Relaxed structures from a DFT study of Bi on Y's site in Y2O3 (Ia-3)

They can include metastable forms and reference structures, such as a clean host or a free molecule. Learned potentials proposed many of the starting structures, and made any amorphous part.

A periodic cell (BiO96Y63, charge -2), relaxed in DD-r2SCAN (26.7% exact exchange):
160
Lattice="0 -10.5661 -10.5661 10.5661 0 10.5661 -10.5661 -10.5661 0" pbc="T T T"
O -1.631 -11.841 -9.412
O -4.137 -14.227 -9.29
O -6.547 -16.977 -8.978
Y -7.893 -18.553 -7.958
Y -4.939 -15.852 -7.915
Y -2.647 -13.21 -7.919
Y -0.371 -10.564 -7.925
O -6.552 -14.692 -6.88
O -4.02 -11.719 -6.893
O 1.235 -9.428 -6.912
O -4.097 -17.427 -6.532
O -8.995 -17.101 -6.46
O -1.163 -12.17 -6.547
O -6.671 -19.218 -6.354
O -3.681 -14.574 -6.427
O -1.618 -9.293 -6.438
Y -5.29 -13.208 -5.63
Y 0.019 -7.928 -5.641
Y -2.637 -16.184 -5.266
Y -7.927 -15.526 -5.288
Y -2.644 -10.91 -5.286
Y 2.692 -10.206 -5.333
Y -5.299 -18.471 -4.927
Y 0.011 -13.192 -4.928
O -3.669 -19.864 -4.11
O -6.888 -17.08 -4.074
O -1.577 -14.585 -4.133
O 1.565 -11.812 -4.083
O -3.68 -9.294 -4.137
O -1.149 -17.457 -4.005
O -6.439 -14.237 -4.023
O -4.126 -12.171 -4.046
O 1.157 -8.95 -4.016
O -1.152 -6.885 -4.021
O -4 -16.979 -3.655
O -9.299 -14.699 -3.687
O 1.275 -14.684 -3.664
O -1.274 -11.712 -3.691
O 4.028 -9.412 -3.634
Y -2.636 -13.214 -2.662
Y 2.646 -13.185 -2.657
Y -2.647 -18.486 -2.638
Y -5.631 -15.83 -2.62
Y -0.334 -15.85 -2.641
Y -7.91 -13.213 -2.631
Y -4.927 -10.569 -2.65
Y 0.345 -10.556 -2.647
Y 5.631 -10.563 -2.638
Y -2.635 -7.933 -2.64
Y 2.645 -7.923 -2.643
Y -0.343 -5.286 -2.644
O -1.282 -19.987 -1.611
O 1.271 -17.017 -1.614
O -4 -14.682 -1.601
O -6.539 -11.708 -1.626
O 4.022 -11.721 -1.591
O -1.274 -9.404 -1.598
O 1.264 -6.431 -1.592
O -1.142 -14.253 -1.275
O -9.426 -12.183 -1.277
O 1.166 -12.164 -1.259
O -3.617 -11.82 -1.269
O -4.133 -8.956 -1.284
O 6.44 -8.962 -1.258
O 4.127 -6.884 -1.252
O -1.154 -3.682 -1.269
O -1.593 -17.122 -1.159
O -6.885 -14.589 -1.176
O 3.675 -14.572 -1.15
O -1.609 -6.545 -1.156
O 6.887 -11.838 -1.145
O 1.602 -9.297 -1.15
Y 0 -18.498 -0.35
Y 5.277 -13.208 -0.342
Y -5.231 -13.149 -0.312
Y -0.006 -7.932 -0.343
Y 2.636 -16.193 0
Y -2.638 -15.514 -0.004
Y -7.946 -10.937 0.008
Y 2.641 -10.911 -0.001
Y -2.683 -10.255 0.026
Y 7.917 -10.223 -0.001
Y 2.642 -5.602 0.008
Y -2.642 -4.921 0.002
Y 0.012 -13.21 0.339
Y -5.279 -7.88 0.323
Y 5.277 -7.924 0.345
Y -0.003 -2.646 0.354
O -6.919 -9.218 0.94
O -6.739 -12.473 1.113
O -1.535 -11.826 1.141
O 6.889 -6.573 1.146
O 1.134 -17.434 1.244
O 1.612 -14.578 1.159
O 3.68 -9.304 1.159
O -3.663 -6.478 1.174
O 1.547 -4.04 1.171
O -4.122 -14.317 1.253
O 4.129 -12.168 1.27
O -1.124 -8.959 1.279
O 9.397 -8.964 1.258
O 1.159 -6.898 1.271
O -1.264 -14.69 1.586
O 1.29 -11.72 1.61
O 6.545 -9.417 1.605
O -3.913 -9.186 1.564
O 4.011 -6.451 1.6
O -1.282 -4.129 1.612
O 1.201 -1.15 1.612
Bi -5.192 -10.89 2.186
Y 0.344 -15.857 2.635
Y -2.674 -13.178 2.588
Y 2.642 -13.212 2.643
Y -0.331 -10.564 2.641
Y 4.936 -10.567 2.64
Y 2.641 -7.924 2.639
Y 7.92 -7.924 2.64
Y 0.345 -5.287 2.645
Y 5.621 -5.285 2.642
Y -2.596 -7.86 2.65
Y 2.589 -2.622 2.709
O 1.277 -9.411 3.687
O -1.242 -6.412 3.72
O 9.289 -6.441 3.67
O 4.003 -4.175 3.691
O -3.933 -11.806 3.814
O 1.161 -14.244 4.013
O -1.134 -12.16 4.009
O 4.13 -8.966 4.014
O 6.436 -6.901 4.014
O 1.106 -3.73 4.046
O 3.679 -11.831 4.125
O -1.589 -9.287 4.135
O 1.614 -6.565 4.131
O 6.884 -4.042 4.104
O 3.537 -1.464 4.354
Y 0.011 -7.924 4.95
Y 5.26 -2.654 4.972
Y -2.623 -10.903 5.31
Y 2.644 -10.223 5.285
Y 7.924 -5.627 5.269
Y 2.638 -4.945 5.291
Y 0.001 -13.213 5.618
Y 5.282 -7.922 5.628
O 1.602 -11.835 6.433
O 3.674 -6.563 6.442
O 8.961 -4.019 6.438
O 1.162 -8.969 6.548
O 4.13 -3.712 6.577
O 6.438 -1.611 6.589
O -1.263 -11.738 6.893
O 4.018 -9.409 6.875
O 6.551 -6.437 6.881
Y 0.344 -10.574 7.923
Y 2.65 -7.944 7.941
Y 4.938 -5.283 7.926
Y 7.923 -2.644 7.928
O 6.547 -4.126 8.968
O 4.123 -6.858 9.28
O 1.558 -9.315 9.379

A periodic cell (BiO96Y63, charge +2), relaxed in r2SCAN:
160
Lattice="0 -10.6089 -10.6089 10.6089 0 10.6089 -10.6089 -10.6089 0" pbc="T T T"
O -1.553 -11.883 -9.455
O -4.128 -14.308 -9.336
O -6.577 -17.091 -9.003
Y -7.963 -18.56 -7.962
Y -4.963 -15.916 -7.958
Y -2.658 -13.267 -7.951
Y -0.368 -10.59 -7.915
O -6.578 -14.757 -6.912
O -4.025 -11.774 -6.919
O 1.267 -9.447 -6.917
O -6.458 -19.666 -6.578
O -4.151 -17.529 -6.581
O -1.163 -12.222 -6.572
O -8.994 -17.193 -6.469
O -3.691 -14.64 -6.471
O -1.611 -9.34 -6.462
Y -5.309 -13.262 -5.65
Y -0.007 -7.941 -5.65
Y -2.663 -16.257 -5.3
Y -7.959 -15.567 -5.307
Y -2.669 -10.955 -5.297
Y 2.61 -10.242 -5.285
Y -5.303 -18.572 -4.959
Y -0.02 -13.219 -4.937
O -1.604 -14.63 -4.154
O -3.702 -19.945 -4.138
O -6.914 -17.193 -4.148
O 1.612 -11.877 -4.142
O -3.7 -9.339 -4.142
O -1.167 -17.517 -4.031
O -6.47 -14.298 -4.024
O -4.149 -12.217 -4.025
O 1.158 -8.999 -4.035
O -1.163 -6.91 -4.034
O 1.273 -14.76 -3.752
O -4.036 -17.076 -3.698
O -9.336 -14.746 -3.69
O -1.27 -11.767 -3.694
O 4.02 -9.459 -3.701
Y -2.654 -18.564 -2.65
Y -5.651 -15.92 -2.668
Y -0.346 -15.916 -2.658
Y -7.963 -13.266 -2.657
Y -2.653 -13.261 -2.652
Y -2.651 -7.958 -2.653
Y 2.652 -7.957 -2.652
Y -0.344 -5.309 -2.661
Y 2.657 -13.256 -2.646
Y -4.96 -10.606 -2.645
Y 0.346 -10.602 -2.635
Y 5.647 -10.605 -2.642
O -1.274 -20.052 -1.603
O 1.276 -17.068 -1.614
O -4.036 -14.755 -1.609
O -6.579 -11.762 -1.552
O 4.03 -11.776 -1.614
O -1.27 -9.447 -1.605
O 1.283 -6.454 -1.602
O -1.157 -14.305 -1.279
O 1.164 -12.224 -1.279
O -4.139 -9.006 -1.272
O 6.466 -9.004 -1.269
O 4.145 -6.914 -1.268
O -1.15 -3.694 -1.271
O -1.606 -17.183 -1.162
O -6.918 -14.646 -1.162
O 3.699 -14.641 -1.177
O -9.455 -12.204 -1.231
O 6.919 -11.886 -1.154
O 1.608 -9.329 -1.156
O -1.604 -6.577 -1.165
O -3.702 -11.892 -1.149
Y -5.286 -13.303 -0.367
Y -0.005 -18.556 -0.343
Y 5.307 -13.263 -0.342
Y -0.003 -7.951 -0.345
Y 2.653 -16.256 -0.002
Y -2.636 -15.567 -0.006
Y 2.653 -10.955 0.004
Y -7.967 -10.942 -0.038
Y -2.643 -10.266 -0.004
Y 7.962 -10.264 -0.002
Y 2.693 -5.672 -0.018
Y -2.656 -4.971 -0.006
Y 0.003 -13.26 0.347
Y -5.299 -7.953 0.334
Y 5.31 -7.973 0.347
Y -0.039 -2.662 0.333
O 1.607 -14.641 1.157
O -1.615 -11.883 1.168
O -6.9 -9.378 1.155
O 3.688 -9.329 1.165
O -3.695 -6.585 1.154
O 6.914 -6.573 1.159
O 1.736 -3.969 1.246
O 1.167 -17.528 1.274
O -4.143 -14.3 1.268
O -6.551 -12.345 1.336
O 4.147 -12.217 1.273
O -1.155 -8.994 1.278
O 9.459 -9.006 1.284
O 1.153 -6.857 1.274
O -1.281 -14.749 1.616
O 1.272 -11.766 1.609
O -4.034 -9.46 1.611
O 6.583 -9.453 1.609
O 4.036 -6.467 1.613
O -1.232 -4.15 1.595
O 1.335 -1.245 1.737
Y -2.648 -13.255 2.648
Y -5.638 -10.571 2.643
Y 5.671 -5.324 2.611
Y 0.346 -15.91 2.652
Y 2.652 -13.261 2.653
Y -0.343 -10.606 2.654
Y 4.957 -10.612 2.654
Y -2.653 -7.957 2.653
Y 2.657 -7.962 2.659
Y 7.956 -7.957 2.653
Y 0.332 -5.343 2.662
Bi 2.652 -2.652 2.653
O 3.968 -4.059 3.568
O -4.074 -11.764 3.71
O 1.272 -9.432 3.7
O -1.272 -6.454 3.694
O 9.329 -6.461 3.697
O 1.156 -14.305 4.032
O -1.178 -12.214 4.033
O 4.136 -8.995 4.031
O 6.453 -6.908 4.022
O 1.245 -3.568 3.97
O 3.696 -11.882 4.148
O 3.567 -1.336 4.06
O -1.611 -9.329 4.151
O 1.594 -6.536 4.15
O 6.856 -4.031 4.152
Y -0.007 -7.96 4.972
Y 5.342 -2.643 4.972
Y -2.65 -10.942 5.311
Y 2.65 -10.266 5.308
Y 7.95 -5.65 5.308
Y 2.661 -4.971 5.343
Y -0.004 -13.259 5.647
Y 5.308 -7.966 5.648
O 1.604 -11.881 6.482
O 3.693 -6.576 6.454
O 8.993 -4.027 6.459
O 4.149 -3.709 6.536
O 1.153 -8.998 6.586
O 6.453 -1.611 6.576
O -1.281 -11.763 6.916
O 4.027 -9.455 6.92
O 6.577 -6.47 6.909
Y 0.332 -10.603 7.954
Y 2.652 -7.957 7.957
Y 4.971 -5.311 7.96
Y 7.956 -2.652 7.957
O 6.584 -4.151 8.999
O 4.15 -6.915 9.329
O 1.61 -9.338 9.46

A periodic cell (BiO96Y63), relaxed in r2SCAN:
160
Lattice="0 -10.6089 -10.6089 10.6089 0 10.6089 -10.6089 -10.6089 0" pbc="T T T"
O -1.611 -11.886 -9.454
O -4.148 -14.307 -9.334
O -6.582 -17.072 -8.999
Y -7.959 -18.567 -7.958
Y -4.961 -15.914 -7.958
Y -2.652 -13.264 -7.957
Y -0.347 -10.61 -7.962
O -6.583 -14.756 -6.916
O -4.033 -11.772 -6.93
O 1.272 -9.452 -6.914
O -6.464 -19.608 -6.581
O -4.148 -17.525 -6.582
O -1.161 -12.218 -6.591
O -9 -17.19 -6.463
O -3.699 -14.641 -6.459
O -1.611 -9.331 -6.471
Y -5.315 -13.262 -5.661
Y 0 -7.958 -5.65
Y -2.654 -16.271 -5.314
Y -7.959 -15.569 -5.305
Y -2.665 -10.935 -5.324
Y 2.656 -10.262 -5.305
Y -5.306 -18.567 -4.96
Y 0.019 -13.249 -4.978
O -1.548 -14.67 -4.202
O -3.699 -19.943 -4.146
O -6.917 -17.191 -4.147
O -4.204 -12.156 -4.061
O 1.626 -11.88 -4.141
O -3.696 -9.322 -4.144
O -1.164 -17.539 -4.033
O -6.46 -14.307 -4.032
O 1.163 -8.996 -4.031
O -1.156 -6.912 -4.031
O -1.243 -11.711 -3.757
O -4.033 -17.068 -3.698
O -9.335 -14.756 -3.698
O 1.286 -14.753 -3.695
O 4.031 -9.449 -3.696
Y -2.656 -18.567 -2.651
Y -5.663 -15.923 -2.653
Y -0.326 -15.933 -2.664
Y -7.959 -13.26 -2.655
Bi -2.653 -13.261 -2.652
Y 0.357 -10.599 -2.65
Y 5.648 -10.61 -2.651
Y -2.65 -7.955 -2.653
Y 2.652 -7.957 -2.652
Y -0.345 -5.304 -2.652
Y 2.653 -13.262 -2.649
Y -4.979 -10.589 -2.64
O -1.277 -20.064 -1.61
O 1.277 -17.08 -1.61
O -6.592 -11.769 -1.608
O 4.029 -11.767 -1.605
O -1.273 -9.454 -1.606
O 1.272 -6.464 -1.608
O -4.062 -14.811 -1.547
O -9.456 -12.219 -1.276
O 1.154 -12.215 -1.272
O -4.142 -8.983 -1.271
O 6.459 -9.001 -1.273
O 4.14 -6.917 -1.273
O -1.16 -3.697 -1.274
O -1.61 -17.2 -1.16
O -6.931 -14.642 -1.163
O 3.696 -14.64 -1.155
O -1.102 -14.367 -1.242
O 6.911 -11.884 -1.159
O 1.612 -9.331 -1.156
O -1.607 -6.579 -1.157
O -3.758 -11.852 -1.101
Y -0.002 -18.571 -0.345
Y -5.325 -13.273 -0.325
Y 5.305 -13.262 -0.344
Y 0 -7.955 -0.343
Y 2.65 -16.259 0.001
Y -2.641 -15.587 0.02
Y -7.963 -10.955 -0.001
Y 2.654 -10.953 0.001
Y -2.652 -10.251 0.011
Y 7.954 -10.265 0
Y 2.648 -5.652 0.002
Y -2.652 -4.96 0
Y -5.306 -7.953 0.348
Y 5.303 -7.955 0.346
Y -0.001 -2.654 0.344
Y 0.01 -13.26 0.358
O 1.612 -14.64 1.165
O -1.607 -11.881 1.156
O -6.915 -9.336 1.157
O 3.694 -9.332 1.159
O -3.697 -6.577 1.16
O 6.915 -6.582 1.167
O 1.608 -4.032 1.161
O 1.156 -17.523 1.273
O -4.145 -14.305 1.287
O -6.472 -12.219 1.278
O 4.144 -12.217 1.274
O -1.158 -8.997 1.278
O 9.448 -9.001 1.272
O 1.158 -6.914 1.277
O -1.272 -14.75 1.626
O 1.277 -11.766 1.613
O -4.032 -9.445 1.613
O 6.577 -9.448 1.609
O 4.031 -6.461 1.61
O -1.274 -4.149 1.608
O 1.271 -1.161 1.608
Y 4.957 -10.608 2.649
Y 0.346 -15.914 2.656
Y -2.654 -13.258 2.654
Y 2.652 -13.261 2.653
Y -5.651 -10.609 2.651
Y -0.345 -10.608 2.655
Y -2.653 -7.957 2.653
Y 2.653 -7.955 2.655
Y 7.956 -7.957 2.653
Y 0.345 -5.305 2.654
Y 5.65 -5.303 2.658
Y 2.652 -2.652 2.653
O -4.032 -11.764 3.697
O 1.276 -9.45 3.695
O -1.274 -6.468 3.692
O 9.336 -6.465 3.696
O 4.032 -4.144 3.697
O 1.159 -14.305 4.032
O -1.158 -12.215 4.03
O 4.147 -8.999 4.032
O 6.464 -6.912 4.033
O 1.166 -3.694 4.027
O 3.691 -11.882 4.141
O -1.609 -9.336 4.145
O 1.609 -6.578 4.148
O 3.695 -1.273 4.144
O 6.914 -4.028 4.151
Y 0 -7.961 4.958
Y 5.304 -2.65 4.961
Y -2.653 -10.953 5.306
Y 2.653 -10.263 5.305
Y 7.958 -5.648 5.306
Y 2.657 -4.959 5.306
Y -0.002 -13.261 5.649
Y 5.305 -7.951 5.651
O 1.607 -11.882 6.46
O 3.696 -6.576 6.466
O 9.001 -4.029 6.465
O 1.16 -9 6.578
O 4.15 -3.694 6.582
O 6.464 -1.607 6.58
O -1.276 -11.768 6.913
O 4.026 -9.442 6.916
O 6.581 -6.458 6.915
Y 0.343 -10.61 7.955
Y 2.652 -7.957 7.957
Y 4.96 -5.304 7.959
Y 7.956 -2.652 7.957
O 6.579 -4.145 9.002
O 4.143 -6.913 9.337
O 1.607 -9.337 9.449

A periodic cell (BiO96Y63, charge -2), relaxed in r2SCAN:
160
Lattice="0 -10.6089 -10.6089 10.6089 0 10.6089 -10.6089 -10.6089 0" pbc="T T T"
O -1.637 -11.891 -9.452
O -4.156 -14.284 -9.325
O -6.577 -17.045 -9.014
Y -7.926 -18.627 -7.989
Y -2.658 -13.263 -7.951
Y -0.371 -10.607 -7.957
Y -4.96 -15.916 -7.947
O -6.581 -14.754 -6.908
O -4.034 -11.764 -6.921
O 1.243 -9.467 -6.939
O -4.116 -17.499 -6.56
O -1.165 -12.22 -6.575
O -9.03 -17.173 -6.484
O -3.696 -14.632 -6.451
O -1.624 -9.329 -6.462
O -6.688 -19.305 -6.389
Y -5.311 -13.261 -5.652
Y 0.018 -7.96 -5.663
Y 2.704 -10.247 -5.355
Y -2.648 -16.249 -5.287
Y -7.96 -15.589 -5.31
Y -2.655 -10.954 -5.308
Y -5.32 -18.546 -4.947
Y 0.011 -13.246 -4.948
O -1.583 -14.642 -4.153
O -3.694 -9.33 -4.157
O -3.684 -19.942 -4.127
O -6.916 -17.152 -4.095
O -4.144 -12.221 -4.062
O 1.573 -11.863 -4.103
O -1.151 -17.528 -4.02
O -6.463 -14.294 -4.037
O 1.161 -8.987 -4.032
O -1.154 -6.912 -4.036
O -4.014 -17.046 -3.67
O -9.335 -14.76 -3.702
O 1.282 -14.746 -3.678
O -1.28 -11.757 -3.706
O 4.042 -9.451 -3.65
Y -0.335 -15.914 -2.651
Y -2.646 -13.268 -2.674
Y 2.656 -13.239 -2.666
Y -4.947 -10.611 -2.661
Y 0.346 -10.599 -2.658
Y -2.645 -7.965 -2.651
Y 2.655 -7.955 -2.653
Y -0.344 -5.308 -2.655
Y -2.657 -18.561 -2.648
Y -5.653 -15.894 -2.631
Y -7.941 -13.267 -2.642
Y 5.653 -10.605 -2.647
O -1.289 -20.071 -1.617
O 1.278 -17.084 -1.62
O -4.014 -14.744 -1.609
O -6.567 -11.754 -1.632
O 4.036 -11.766 -1.598
O -1.28 -9.445 -1.607
O 1.272 -6.455 -1.599
O -1.145 -14.311 -1.283
O -9.464 -12.232 -1.283
O 1.169 -12.213 -1.267
O -3.629 -11.869 -1.275
O -4.153 -8.992 -1.292
O 6.464 -8.998 -1.265
O 4.146 -6.912 -1.26
O -1.156 -3.697 -1.276
O -1.6 -17.193 -1.161
O -6.914 -14.646 -1.179
O 3.689 -14.63 -1.152
O 1.609 -9.333 -1.153
O -1.616 -6.573 -1.159
O 6.915 -11.888 -1.146
Y 0 -18.572 -0.35
Y 5.298 -13.261 -0.342
Y -5.246 -13.202 -0.315
Y -0.006 -7.964 -0.344
Y 2.646 -16.258 0
Y -2.648 -15.578 -0.003
Y -7.978 -10.982 0.007
Y 2.652 -10.954 -0.001
Y -2.695 -10.298 0.027
Y 7.95 -10.265 0
Y 2.653 -5.624 0.007
Y -2.653 -4.942 0.003
Y 0.011 -13.264 0.34
Y 5.298 -7.956 0.346
Y -5.3 -7.911 0.324
Y -0.003 -2.656 0.355
O -6.947 -9.257 0.949
O -6.765 -12.529 1.117
O -1.539 -11.875 1.143
O 6.917 -6.602 1.149
O 1.619 -14.635 1.162
O 3.695 -9.34 1.161
O -3.679 -6.506 1.177
O 1.554 -4.054 1.174
O 1.135 -17.504 1.252
O -4.142 -14.378 1.258
O 4.147 -12.218 1.277
O -1.128 -8.995 1.286
O 9.437 -9 1.265
O 1.161 -6.926 1.278
O -1.272 -14.751 1.591
O 1.297 -11.765 1.617
O 6.573 -9.458 1.612
O -3.929 -9.222 1.569
O 4.025 -6.475 1.606
O -1.289 -4.148 1.619
O 1.209 -1.153 1.619
Bi -5.224 -10.939 2.196
Y 0.343 -15.92 2.645
Y -2.691 -13.226 2.594
Y 2.651 -7.956 2.649
Y 2.652 -13.266 2.654
Y -0.331 -10.607 2.652
Y 4.956 -10.61 2.651
Y 7.951 -7.956 2.651
Y -2.606 -7.892 2.662
Y 0.346 -5.309 2.655
Y 5.642 -5.306 2.654
Y 2.598 -2.633 2.722
O 1.285 -9.451 3.702
O 9.324 -6.465 3.685
O -1.249 -6.435 3.736
O 4.016 -4.193 3.707
O -3.95 -11.852 3.84
O 1.163 -14.302 4.027
O -1.137 -12.208 4.024
O 4.149 -9.003 4.029
O 6.46 -6.929 4.028
O 3.694 -11.881 4.144
O 1.621 -6.594 4.15
O 6.91 -4.056 4.122
O 1.109 -3.745 4.061
O -1.596 -9.321 4.154
O 3.557 -1.466 4.367
Y 0.012 -7.956 4.971
Y 5.282 -2.666 4.996
Y -2.632 -10.945 5.334
Y 2.655 -10.266 5.306
Y 7.955 -5.647 5.29
Y 2.648 -4.967 5.313
Y 0 -13.265 5.64
Y 5.303 -7.954 5.65
O 1.609 -11.885 6.457
O 3.689 -6.591 6.466
O 8.996 -4.032 6.462
O 1.165 -9.005 6.577
O 4.147 -3.727 6.606
O 6.461 -1.618 6.621
O -1.27 -11.784 6.923
O 4.032 -9.449 6.903
O 6.579 -6.46 6.909
Y 0.345 -10.617 7.956
Y 2.66 -7.976 7.973
Y 4.959 -5.305 7.959
Y 7.956 -2.655 7.962
O 6.575 -4.145 9.005
O 4.141 -6.887 9.317
O 1.567 -9.351 9.421
